crystal  space group  method  remark  result
MoRh8  I4/mmm  r2SCAN  metallic, and in good metals electrons carry most of the heat  K/G 1.76; P-wave velocity VP 6.38 km/s; shear sound velocity 3.63 km/s; Debye sound velocity vD 4.04 km/s; ΘD 500 K; lower limit of lattice thermal conductivity 1.3 W/m·K
Sc3AgC  Pm-3m  r2SCAN  -  m(Sc) 0.16 μB; m(Ag) 0.15 μB
La6PtSe5  C2/m  r2SCAN+rVV10  -  C46 14.6 GPa
Y3Ag2Au  P4/mmm  r2SCAN  -  spectral width of the hyperbolic regime 0.00 eV; avg. Im ε_inter for λ from 800 to 2500 nm 29
Ac2SeO6  Fm-3m  HSE06  -  computed lowest direct bandgap 4.71 eV; computed Eg^SOC 4.71 eV; computed direct band gap with SOC 4.71 eV
KCuSe  Cmcm  r2SCAN+rVV10  -  ΔHf -0.78 eV/atom
Ca2PdAg  P21/m  r2SCAN  -  mean Ca Bader volume 15.4 Å³; mean Pd Bader volume 35.2 Å³; mean Ag Bader volume 33.7 Å³
Cs2Rb5O2Cl3  I4/mmm  r2SCAN+rVV10  -  unsigned quadrupole coupling constant (QCC) of O 0.0038 MHz; highest NQR transition frequency for O 0.0011 MHz